{"compound": "(101)-oriented α-cristobalite SiO₂ with a single-silanol surface concentration of 4.9 × 10¹⁴ cm⁻²", "system": "C atom (in C4H9AlO; bonded to 3 H and C; one of 2 alike) of the adsorbed product of the step O-AlMe(OiPr)* + H → O-Al(OiPr)(CH2)* + H2 (earlier: AlMe2(OiPr) monomer binds at O-H and loses Me as CH4), areal coverage of 0.61 per square nanometer", "method": "r2SCAN+rVV10", "remark": "the product may have lower forms", "internuclear distance of the carbon-hydrogen bond [Å]": 1.09, "carbon–carbon bond length [Å]": 1.52, "height relative to the topmost heavy atom of the surface before adsorption [Å]": 1.4}